Simulation summary

## TaIr2Zn (Pmmm)
DFT (r2SCAN) results
absolute value of eQV_zz/h at the iridium nucleus: 349 MHz
position of the highest-frequency peak in the iridium NQR spectrum: 175 MHz

## RbBaScSi3O9 (P21/c), La on Ba's site, in the growth that favours it most
r2SCAN with HSE06 band edges results
remark: further charges may be stable
defect formation energy at the valence band maximum (q = +1): -3.69 eV